crystal	symmetry	system	functional	remark	result
(303̄7)[12̄10] symmetrical tilt boundary in hexagonal close-packed ruthenium	-	-	PBEsol + Landauer transport	the same calculation in r2SCAN missed its lab check	specific resistance (resistance × area) 0.586 fΩ m²; mean electron reflectance 50.5 %; specific Landauer conductance (per unit area) 0.8618 ×10¹⁵ S/m²
the gas-phase reaction Se(OH) → Se + OH	-	-	a collision-limit estimate on CCSD(T)//PBE0-D3(BJ)	not checked against measurements	log10 k_∞ (s⁻¹), upper bound, 200 °C -13.6; log10 k_∞ (s⁻¹), upper bound, 300 °C -8.5; log10 k_∞ (s⁻¹), upper bound, 400 °C -4.9
Zn-substituted Cu(100) with 25% Zn in the first atomic layer	-	-	r2SCAN+rVV10	the added element's arrangement is assumed	d-band center of surface-layer Cu relative to the Fermi level -2.63 eV; d-band center of surface-layer Zn relative to the Fermi level -7.28 eV
clean GaAs (110) facet	-	reaction Bi (adatom) + As (top layer) → Bi (top layer) + As (adatom) (an adatom's exchange into the top layer), in-plane supercell area 1.35 nm²	RPBE//r2SCAN+rVV10	not checked against measurements	reaction energy (negative = exothermic) 0.79 eV
amorphous InGaZnO4 (cooled at 270 K/ps)	-	In atom (neighbours O at 2.06, 2.08, 2.14, 2.19 and 2.23 Å; nearest metal Zn at 3.06 Å; 5.03 Å from the defect) at interstitial H (charge 0; as H on metal; nearest metals Zn at 1.7 Å, Zn at 1.7 Å, Zn at 2.6 Å, Zn at 2.7 Å and Zn at 3.0 Å)	LAK on r2SCAN geometries	a learned potential made the glass; the isotropic part lacks core polarization; this form is never the stable one in HSE06	A_iso(¹¹⁵In) -20.4 MHz; principal hyperfine parameter A_ii of ¹¹⁵In (smallest in magnitude) -19.3 MHz; ¹¹⁵In hyperfine interaction along the principal axis of second-strongest coupling -20.8 MHz; ¹¹⁵In hyperfine coupling tensor principal component (largest in magnitude) -21.1 MHz
normal Ga-O bond near the interface of a-HfO₂ on a-InGaZnO₄	-	1.4 Å into the amorphous InGaZnO4 from interface 1, total charge 0, reaction: among the atoms of Ga-O + HF, a step that breaks Ga-O, In-O, In-O, In-O, In-F, In-O, In-O, Zn-O, Zn-O, O-Hf, O-Hf and Hf-O and forms Ga-F, Ga-O, Ga-O, Ga-O, In-O, In-O, In-O, In-O, Zn-O, O-Hf, Hf-O, Hf-O and Hf-H	r2SCAN	one path at one site in one model; a more direct path may be much lower; may include a change elsewhere in the stack; not checked against measurements	energy barrier from the initial state to the transition state 1.34 eV; activation energy for the reverse reaction, E_a,r 0.18 eV
gas-phase reaction vtms → CH3CHCH2 + Si(CH3)2	-	vtms: vinyltrimethylsilane, SiC5H12	ωB97M(2)//PBE0-D3(BJ)	not checked against measurements	heat of reaction, ΔH, at 298 K 260.3 kJ mol⁻¹
amorphous WO₃ surface bearing 4.1 OH groups per square nanometer, a model of the native oxide on W metal	-	tetrakis(dimethylamido)hafnium adsorbed on a full inhibitor layer of bis(dimethylamino)dimethylsilane (bound by SiMe2(NMe2)2 + 2 H* → SiC4H13N* + C2H7N; 2.0 per nm²), less one molecule per cell,, 1.46 nm² periodic slab, gas held at 10 Pa	transition-state theory on rev-vdW-DF2//r2SCAN+rVV10	not checked against measurements; one patch of a glass that a learned potential made; with estimated vibrations	log₁₀ of the equilibrium fractional surface coverage of the undissociated molecule at 250 °C, reactions excluded -8.2
H₂S adsorbed at the bare (100) face of cubic TaN, distorted	-	undissociated, 0.65 molecules/nm²	rev-vdW-DF2	the thin slab distorts; the surface is metastable, as it has a lower form; at best metastable, as a reacted form is lower in r2SCAN+rVV10	minimum S-Ta distance between adsorbate S and surface Ta 2.62 angstrom
amorphous In-Ga oxide (In:Ga = 3:1)	-	O atom (bonded to 3 In and 1 Ga at 1.89 to 2.45 Å), defect-free, quenched sample 4	r2SCAN	such values missed their lab check; a learned potential made the glass	¹⁷O quadrupolar coupling constant C_Q 3.71 MHz; asymmetry parameter of the nuclear quadrupole interaction 0.14
the gas-phase dissociation Si(NMe2)(OMe)3 → Si(NMe2)(OMe)2 + OCH3	-	-	ωB97M-V//ωB97X-D3(BJ)	not checked against measurements	bond cleavage energy at 0 K 5.29 eV
a-Al₂O₃ (7.2 OH/nm²)	-	reaction O-H* + WCl5 → O-WCl4* + HCl at a full inhibitor layer of acetylacetone (enol) (bound by Hacac + OH* → C5H7O2* + H2O; 3.6 per nm²), less one molecule per cell,, 1.11 nm² periodic slab, gas held at 10 Pa	transition-state theory on rev-vdW-DF2//r2SCAN+rVV10	not checked against measurements; a product has no bond to the surface, and might desorb; a surface atom is drawn up, over an unknown barrier; from a constrained structure, not a true saddle; one patch of a glass that a learned potential made; the slab has a lower form; the top may be a constrained point on the way into the layer; with estimated vibrations	log10(k_−1/s⁻¹) for the reverse step at 400 °C 2.5
diamond-structure Si (Fd-3m) in which Te replaces 1.56% of the atoms (N_Te = 7.7×10²⁰ cm⁻³)	-	periodic dopants in the neutral charge state, lattice vectors of the r2SCAN-relaxed undoped host	r2SCAN	not checked against measurements	computed band gap change due to dopant-induced lattice strain alone 0.013 eV
a shorted capacitor of polar (Pca21) Hf0.5Zr0.5O2 (001) between LaO-ended LaNiO3(001) electrodes	-	8 cation planes thick, ordered alloy, cubic perovskite LaNiO3 strained to fit the film, abrupt single-domain model, polarization counted from cubic fluorite	PBEsol on r2SCAN+rVV10 geometries	the same calculation in HSE06 missed its lab check; the electrode is strained by up to 6.2%; an electrode reconstructed	φ_Bn at the interface where P points from the electrode into the film 2.68 eV; electron Schottky barrier height with polarization pointing toward the interface 2.38 eV; hole Schottky barrier height with polarization pointing away from the interface 1.32 eV; Φ_p (P pointing toward the interface) 1.62 eV
a free-standing (101) film of 8 cation layers cut from polar orthorhombic (Pca21) ZrO2	-	polar axis c, with 5 H2O taken up on each face per 37 Å² cell	one-shot HSE06 on r2SCAN+rVV10 orbitals and geometries	not checked against measurements	relative energy of the parent bulk polymorph, referenced to bulk monoclinic P21/c 62.4 meV per cation
cerium-doped Hf₀.₅Zr₀.₅O₂, monoclinic P21/c polymorph, 6.25% cation-site doping	-	coherent with the (001) plane of the polar phase at +2% biaxial strain, in its own most stable orientation, one SQS supercell (Hf₁₅Zr₁₅Ce₂O₆₄)	r2SCAN+rVV10	-	lattice parameter β of the monoclinic cell 99.4 degrees; volume per cation site 35.37 Å3; half the trace of the in-plane stress tensor (tensile positive) 0.0 GPa
an O vacancy near the interface of amorphous Al2O3 on bixbyite In2O3(001)	-	2.5 Å into the bixbyite In2O3 from interface 2, total charge 0, reaction: the O vacancy + H2 → 2 H on its cations	r2SCAN + transition-state theory with a kT/h prefactor	one path at one site in one model; not checked against measurements	log₁₀ of the forward reaction rate (s⁻¹) including zero-point energy at 125 °C 10.5; log₁₀ of the forward reaction rate (s⁻¹) including zero-point energy at 400 °C 11.7; base-10 logarithm of the reverse rate constant (s⁻¹) including zero-point energy at 125 °C -2.3; base-10 logarithm of the reverse rate constant (s⁻¹) including zero-point energy at 400 °C 4.1
amorphous Ga-Zn oxide (Ga:Zn = 1:1)	-	Zn atom (bonded to 4 O; 3.71 Å from the defect) at an O vacancy (charge +2; the missing O was bonded to 2 Ga and 2 Zn; nearest metals Ga at 2.5 Å, Zn at 2.6 Å, Zn at 3.0 Å, Ga at 3.1 Å and Zn at 3.1 Å)	r2SCAN	not checked against measurements; a learned potential made the glass; without the cell's charged background, about 0.2 eV higher per unit of positive charge; with the core hole its sign may differ	Zn 1s binding energy shift without final-state effects, relative to the Zn average in the defect-free film -0.79 eV; change in the atom's initial-state Zn 1s binding energy on introducing the defect -0.05 eV
Re	P6₃/mmc, No. 194	Al substitutional	PBEsol on r2SCAN geometries	not checked against measurements	Al defect formation energy (reference: elemental bulk Al) 0.03 eV
B segregated to the coincidence interface between Mo(110) and N-terminated wurtzite AlN(0001̄)	-	substituting for Mo 0.3 Å from the interface plane, one solute atom per 0.84 nm², matched at 6:5 surface cells, rotated by 19.5°, AlN strained by 1.4% and -0.6%	r2SCAN	not checked against measurements; an idealized interface, with no sites tried inside the AlN; the solute relaxes over 1 Å off that site	energy change on moving the solute from an interstitial site in bulk Mo to the segregation site -0.83 eV
gas-phase RhCl(CO)₂ + SiH₂ → Rh(SiH₂Cl)(CO)₂ insertion intermediate	-	singlet spin state, has both the bonds the reaction breaks and those it forms, lies off the path	r2SCAN-D4//ωB97X-D3(BJ)	not checked against measurements	H − H(separated reactants) at 298 K -235.6 kJ mol⁻¹
CH₂CH(O)CHCH_ads on molybdenum (110)	-	-	r2SCAN+rVV10//rev-vdW-DF2	the same calculation in rev-vdW-DF2 missed its lab check	E_f [CH₄(g)/H₂O(g)/H₂(g) reference] 2.29 eV
I/NiAl(110) with 13.0 I atoms nm⁻² adsorbed on the originally clean surface	-	0.92 nm² slab cell	rev-vdW-DF2//r2SCAN+rVV10	a rebuilt layer, which a real surface needn't reach; r2SCAN+rVV10 missed its lab check on level shifts	WF 5.05 eV; work function change upon surface modification 0.16 eV
Pca2_1 HfO₂ (110) slab in vacuum (8 cation layers)	-	polar c axis, coverage of 3 NH₃ per 36 Å² on each face	r2SCAN+rVV10	not checked against measurements	bond length averaged over cation layer 1 as counted from each of the two surfaces 2.117 angstrom; bond length averaged over cation layer 2 as counted from each of the two surfaces 2.133 angstrom; bond length averaged over cation layer 3 as counted from each of the two surfaces 2.126 angstrom; bond length averaged over cation layer 4 as counted from each of the two surfaces 2.130 angstrom
aqueous complexation reaction [Pd(H₂O)₄]2+ + C₃H₄N₂ = [Pd(C₃H₄N₂)(H₂O)₃]2+ + H₂O	-	ligand, in any protonation state: imidazole	ωB97M-V/SMD//B3LYP-D4 with 12 explicit outer waters	this method missed its lab check; the method's mean absolute error on like measurements is 1.8 log units; a structure keeps a stray imaginary mode	log stability constant (log₁₀ K) at 25 °C 11.6; standard Gibbs free energy of reaction at 25 °C -66.5 kJ mol⁻¹
gas-phase reaction Ru(EtCp)(dmpd) + HF → Ru(dmpd)F + EtCpH	-	dmpd: 2,4-dimethylpentadienyl	r2SCAN-D4//PBE0-D3(BJ)	not checked against measurements; the saddle lies below the separated products; the barrier from the reactants' complex may be much higher	H_TS − ΣH(separated reactants) at 298 K, one step 98.7 kJ mol⁻¹
third transition state in the aqueous cleavage of the Si-O bond of Si(OSiH3)2(OH)-OSiH3 (a cluster model of SiO2) by water (helped by H2PO4⁻)	-	3 further explicit waters, etchant at 1 mol/L, associative path; at this point: H transfer	ωB97M-V/SMD//B3LYP-D4	-	Wiberg bond index (WBI) for the Si-O bond to the departing group 0.41; central Si atomic charge (IAO) 1.86 e; leaving O atom charge (IAO) -0.90 e
wurtzite-type AlN with calcium substituted on 16.7% and titanium on 16.7% of the cation sites	-	(0001) film, ε_xx = ε_yy = +3%, single SQS cell (Al₃₂Ca₈Ti₈N₄₈)	r2SCAN+rVV10	not checked against measurements	κ_⊥ (static, perpendicular to c, fixed strain) 10.86; ε_∥(0) for E ∥ c at fixed strain 13.30
zinc blende AlN with In on 41.7% of the cation sites	-	stress-free, one quasi-random Al28In20N48 cell	HSE06 on r2SCAN+rVV10 geometries	not checked against measurements	VBM relative to wurtzite, aligned at the anions 0.06 eV; ΔCBM vs. wurtzite, anion alignment -0.17 eV
H/Ni(111) with 6.4 H atoms nm⁻² adsorbed on the originally clean surface	-	reaction H(g) → H(surface), 0.62 nm² slab cell	RPBE//r2SCAN+rVV10	r2SCAN+rVV10 missed its lab check; its electronic state is in doubt	average reaction energy from zero to this coverage -2.66 eV
selenium-doped P6₃mc GaN with 1.39% substitution on the nitrogen sublattice (6.1×10²⁰ dopant atoms/cm³)	-	periodically doped with neutral impurities, r2SCAN cell parameters from before doping, excluding SOC	LAK on r2SCAN geometries	not checked against measurements	Fermi energy measured from the bottom of the conduction band in the dopant-free host with as many added electrons and a uniform neutralizing background 0.931 eV
the reaction Al(CH3CH(CH3)O)Cl2* → Al(CH3CH(CH3)O)Cl* + Cl* on Al-terminated Al3Ti(110)	-	-	harmonic transition-state theory on r2SCAN+rVV10//rev-vdW-DF2	the same calculation in rev-vdW-DF2 missed its lab check on barriers	log10 k_fwd (s⁻¹) at 200 °C 9.4; log10 k_fwd (s⁻¹) at 300 °C 10.0; log10 k_fwd (s⁻¹) at 400 °C 10.4; log10 of the site-normalized backward rate constant in s⁻¹ at unit coverages, 300 °C 12.5; log10 of the reaction probability per incident gas molecule at 300 °C 0.0